Calculated properties

Calculations on a sheet of NaSnBr3 in Cmc21 (2 layers) with DFT (LDA) yield an IP of 6.53 eV.